Computed values

PBEsol run on In2Al2PBi3 (Pmm2) finished: ρ = 6.240 g/cm³, average distance from each atom to its closest neighbor = 2.620 Å, lattice constant a = 4.470 Å, cell parameter along the b axis = 8.893 Å, lattice parameter c = 6.304 Å, mean distance between the bismuth site and the 4 closest atoms = 2.813 Å